DFT results

e + Si(CF<sub>3</sub>)Cl → CF<sub>3</sub> + SiCl+ + 2e (dissociative ionization, gas phase) was studied in r2SCAN-D4//ωB97X-D3(BJ) (remark: not checked against measurements), where its thermochemical threshold energy at 0 K equals 10.16 eV.

Within PBE0-D3(BJ)//ωB97X-D3(BJ), the gas-phase dissociative ionization e⁻ + ReCl4 → ReCl3 + Cl⁺ + 2 e⁻ (remark: not checked against measurements) is found to have a thermochemical threshold energy at 0 K of 16.25 eV.

the gas-phase dissociative electron attachment e⁻ + HfCpH → HfH + Cp⁻ was studied in B2GP-PLYP-D3(BJ)//ωB97X-D3(BJ) (remark: not checked against measurements; a ground state's spin is unsure; a structure keeps a stray imaginary mode), where its thermochemical threshold energy at 0 K equals 2.86 eV.

Within B2GP-PLYP-D3(BJ)//ωB97X-D3(BJ), the gas-phase ion-pair formation e⁻ + Hf(NMe2)(OH)3 → Hf(NMe2)(OH)2⁺ + OH⁻ + e⁻ (remark: not checked against measurements) is found to have a thermochemical threshold energy at 0 K of 9.84 eV.

the dissociative (e,2e) reaction of gas-phase YOCl leading to neutral YO and the Cl⁺ ion was studied in CCSD(T)//ωB97X-D3(BJ) (remark: not checked against measurements), where its thermochemical threshold energy at 0 K equals 17.53 eV.

the polar dissociation of an isolated Ga(O<sub>2</sub>CH)<sub>2</sub> molecule to Ga(O<sub>2</sub>CH)⁺ and O<sub>2</sub>CH⁻ by electron impact was studied in PBE0-D3(BJ)//ωB97X-D3(BJ) (remark: not checked against measurements), where its thermochemical threshold energy at 0 K equals 8.16 eV.

the gas-phase dissociative electron attachment e⁻ + HfF(OH)2 → HfF(OH) + OH⁻ was studied in PBE0-D3(BJ)//ωB97X-D3(BJ) (remark: not checked against measurements), where its thermochemical threshold energy at 0 K equals 3.90 eV.

the gas-phase dissociative electron attachment e⁻ + WO2H2 → W(O)H2⁻ + O was studied in PBE0-D3(BJ)//ωB97X-D3(BJ) (remark: not checked against measurements; a ground state's spin is unsure), where its thermochemical threshold energy at 0 K equals 6.08 eV.

the gas-phase dissociative electron attachment e⁻ + SiMe2(OSiMe3) → SiMe2⁻ + OSiMe3 was studied in ωB97M-V//ωB97X-D3(BJ) (remark: not checked against measurements), where its thermochemical threshold energy at 0 K equals 4.09 eV.

Within ωB97M-V//ωB97X-D3(BJ), the gas-phase dissociative ionization e⁻ + RhCp(CO)(CNMe) → Rh(CO)(CNMe) + Cp⁺ + 2 e⁻ (CNMe: methyl isocyanide) (remark: not checked against measurements) is found to have a thermochemical threshold energy at 0 K of 11.70 eV.

Within B2GP-PLYP-D3(BJ)//ωB97X-D3(BJ), the gas-phase dissociative ionization e⁻ + Nb(SH)2 → Nb(SH)⁺ + SH + 2 e⁻ (remark: not checked against measurements) is found to have a thermochemical threshold energy at 0 K of 10.72 eV.

Within ωB97M-V//ωB97X-D3(BJ), the gas-phase dissociative ionization e⁻ + NiCl2(py) → NiCl(py)⁺ + Cl + 2 e⁻ (py: pyridine) (remark: not checked against measurements) is found to have a thermochemical threshold energy at 0 K of 10.71 eV.

Within ωB97M-V//ωB97X-D3(BJ), the gas-phase dissociative electron attachment e⁻ + GeCpCl3 → GeCl3⁻ + Cp (remark: not checked against measurements) is found to have a thermochemical threshold energy at 0 K of -1.34 eV.

Within r2SCAN-D4//ωB97X-D3(BJ), the gas-phase dissociative ionization e⁻ + Nb(OEt)3 → Nb(OEt)2⁺ + OEt + 2 e⁻ (remark: not checked against measurements; a structure keeps a stray imaginary mode) is found to have a thermochemical threshold energy at 0 K of 10.25 eV.

Within ωB97M-V//ωB97X-D3(BJ), O⁻ formation from gaseous SiO<sub>2</sub> by electron-induced ion-pair dissociation, leaving SiO⁺ (remark: not checked against measurements) is found to have a thermochemical threshold energy at 0 K of 14.27 eV.

the gas-phase dissociative ionization e⁻ + CHF=CH → CHF + CH⁺ + 2 e⁻ (parent molecule: 2-fluorovinyl radical) was studied in r2SCAN-D4//ωB97X-D3(BJ) (remark: not checked against measurements), where its thermochemical threshold energy at 0 K equals 17.72 eV.